Calculated properties

We ran DFT-PBEsol on zinc blende Al0.75Sc0.25N with La on 8.33% of the cation sites (stress-free, one quasi-random Al32Sc12La4N48 cell) (remark: the same calculation in HSE06 missed its lab check) and found that its computed bandgap (counting any defect levels) is 2.39 eV.

When Ga0.75Sc0.25N with 33.3% cation-site Al doping in the layered-hexagonal (h-BN-type) phase, layers held planar (zero pressure, one Ga20Al16Sc12N48 SQS) is calculated with DFT (LDA) (remark: the same calculation in HSE06 missed its lab check), the computed bandgap (counting any defect levels) is 2.13 eV.